Calculated properties

formula; space group; functional; remark; mixing energy relative to NaLiS and AgLiS in the F-43m structure [meV/atom]
NaAgLi2S2; P-4m2; HSE; doubtful: it includes the strain energy of another functional's geometry; 0.928